Compound, Space group, Functional, Density [g/cm^3], Decomposition energy ΔEd (compound minus competing phases) [meV per atom], E_coh per atom [eV/atom]
NaTaWN₄, No. 2, r²SCAN+rVV10, 8.00, 44, 6.14